When ordered FeGa₀.₂Al₀.₈ (No. 123) is calculated with r²SCAN, the ⟨ε2^inter⟩ (λ = 800–2500 nm) is 39.3, the mean absorption cross section per unit volume of a small sphere in water at wavelengths from 700 to 1350 nm is 4.3 μm² per μm³ and the mean absorption cross section per unit volume of a small sphere in water at wavelengths from 400 to 700 nm is 13.0 μm² per μm³. We ran r²SCAN on Nb₅Rh (No. 12) and found that its ⟨ε2^inter⟩ (λ = 800–2500 nm) is 84.2, its mean absorption cross section per unit volume of a small sphere in water at wavelengths from 700 to 1350 nm is 2.4 μm² per μm³ and its mean absorption cross section per unit volume of a small sphere in water at wavelengths from 400 to 700 nm is 11.8 μm² per μm³. We ran r²SCAN on Fe4Al3Si (I4/mmm) and found that its ⟨ε2^inter⟩ (λ = 800–2500 nm) is 18.2, its mean absorption cross section per unit volume of a small sphere in water at wavelengths from 700 to 1350 nm is 6.9 μm² per μm³ and its mean absorption cross section per unit volume of a small sphere in water at wavelengths from 400 to 700 nm is 18.3 μm² per μm³. When Ba4Nb25O40 (P2/m) is calculated with r²SCAN, the ⟨ε2^inter⟩ (λ = 800–2500 nm) is 7.0, the mean absorption cross section per unit volume of a small sphere in water at wavelengths from 700 to 1350 nm is 5.5 μm² per μm³ and the mean absorption cross section per unit volume of a small sphere in water at wavelengths from 400 to 700 nm is 17.1 μm² per μm³. We ran r²SCAN on Ti4MoN4 (I4/m) and found that its ⟨ε2^inter⟩ (λ = 800–2500 nm) is 45.8, its mean absorption cross section per unit volume of a small sphere in water at wavelengths from 700 to 1350 nm is 3.7 μm² per μm³ and its mean absorption cross section per unit volume of a small sphere in water at wavelengths from 400 to 700 nm is 15.4 μm² per μm³. When Ta4GeC2 (Cmcm) is calculated with r²SCAN, the ⟨ε2^inter⟩ (λ = 800–2500 nm) is 49.4, the mean absorption cross section per unit volume of a small sphere in water at wavelengths from 700 to 1350 nm is 4.3 μm² per μm³ and the mean absorption cross section per unit volume of a small sphere in water at wavelengths from 400 to 700 nm is 13.4 μm² per μm³. We ran r²SCAN on Zr₂S (No. 58) and found that its ⟨ε2^inter⟩ (λ = 800–2500 nm) is 39.4, its mean absorption cross section per unit volume of a small sphere in water at wavelengths from 700 to 1350 nm is 4.7 μm² per μm³ and its mean absorption cross section per unit volume of a small sphere in water at wavelengths from 400 to 700 nm is 14.4 μm² per μm³. When MnFeCo₂ (No. 123) is calculated with r²SCAN, the ⟨ε2^inter⟩ (λ = 800–2500 nm) is 29.2, the mean absorption cross section per unit volume of a small sphere in water at wavelengths from 700 to 1350 nm is 4.9 μm² per μm³ and the mean absorption cross section per unit volume of a small sphere in water at wavelengths from 400 to 700 nm is 11.2 μm² per μm³. When Pd₅Se₈ (No. 216) is calculated with r²SCAN, the ⟨ε2^inter⟩ (λ = 800–2500 nm) is 27.2, the mean absorption cross section per unit volume of a small sphere in water at wavelengths from 700 to 1350 nm is 4.2 μm² per μm³ and the mean absorption cross section per unit volume of a small sphere in water at wavelengths from 400 to 700 nm is 16.3 μm² per μm³. When MnP-type PtGe (Pnma) is calculated with r²SCAN, the ⟨ε2^inter⟩ (λ = 800–2500 nm) is 26.2, the mean absorption cross section per unit volume of a small sphere in water at wavelengths from 700 to 1350 nm is 5.9 μm² per μm³ and the mean absorption cross section per unit volume of a small sphere in water at wavelengths from 400 to 700 nm is 11.4 μm² per μm³. We ran r²SCAN on VFe₂B₄ (No. 71) and found that its ⟨ε2^inter⟩ (λ = 800–2500 nm) is 41.3, its mean absorption cross section per unit volume of a small sphere in water at wavelengths from 700 to 1350 nm is 4.8 μm² per μm³ and its mean absorption cross section per unit volume of a small sphere in water at wavelengths from 400 to 700 nm is 14.3 μm² per μm³. We ran r²SCAN on SrNi₂Ir₃ (No. 191) and found that its ⟨ε2^inter⟩ (λ = 800–2500 nm) is 56.3, its mean absorption cross section per unit volume of a small sphere in water at wavelengths from 700 to 1350 nm is 3.3 μm² per μm³ and its mean absorption cross section per unit volume of a small sphere in water at wavelengths from 400 to 700 nm is 10.4 μm² per μm³. When Pd₅SnTe₂ (No. 139) is calculated with r²SCAN, the ⟨ε2^inter⟩ (λ = 800–2500 nm) is 32.7, the mean absorption cross section per unit volume of a small sphere in water at wavelengths from 700 to 1350 nm is 4.0 μm² per μm³ and the mean absorption cross section per unit volume of a small sphere in water at wavelengths from 400 to 700 nm is 18.2 μm² per μm³. We ran r²SCAN on Sc₂Mo (No. 63) and found that its ⟨ε2^inter⟩ (λ = 800–2500 nm) is 36.8, its mean absorption cross section per unit volume of a small sphere in water at wavelengths from 700 to 1350 nm is 5.6 μm² per μm³ and its mean absorption cross section per unit volume of a small sphere in water at wavelengths from 400 to 700 nm is 13.0 μm² per μm³. When Fe₅CoGa₂ (No. 55) is calculated with r²SCAN, the ⟨ε2^inter⟩ (λ = 800–2500 nm) is 47.4, the mean absorption cross section per unit volume of a small sphere in water at wavelengths from 700 to 1350 nm is 3.6 μm² per μm³ and the mean absorption cross section per unit volume of a small sphere in water at wavelengths from 400 to 700 nm is 15.7 μm² per μm³. We ran r²SCAN on Fe₆Co (No. 166) and found that its ⟨ε2^inter⟩ (λ = 800–2500 nm) is 24.6, its mean absorption cross section per unit volume of a small sphere in water at wavelengths from 700 to 1350 nm is 5.7 μm² per μm³ and its mean absorption cross section per unit volume of a small sphere in water at wavelengths from 400 to 700 nm is 14.9 μm² per μm³.